- the aqueous oxidation of the Ge-Ge bond of Ge(GeH3)3-GeH3 (a cluster model of germanium) by H2O2 with HCl, 3 further explicit waters, etchant at 1 mol/L, its parts already together, one-step oxidation: ωB97M-V/SMD//B3LYP-D4 (remark: this method missed its lab check; probably too high, as this functional overestimates saddles with a long O-O bond) electronic energy of the transition state relative to the separated reactants (2 Ge-O bonds form, Ge-Ge breaks and O-O breaks) 92.1 kJ/mol
- oxidation of the Ge-H bond of Ge(SiH3)3-H (SiGe cluster model) by H2O2(aq) with NH3(aq), extra explicit H2O: 3, etchant: 1 M and preassociated, oxidation: single-step: ωB97M-V/SMD//B3LYP-D4 (remark: this method missed its lab check; probably too high, as this functional overestimates saddles with a long O-O bond) electronic energy of the transition state relative to the separated reactants (Ge-O forms, H-O forms, Ge-H breaks, O-O breaks and H transfer) 103.1 kJ/mol